Computed values

r²SCAN gives GaMn6Nb6Si4Zn(2-1-12) surface (space group P3, #143) a surface energy per unit area of 2.1 J m⁻².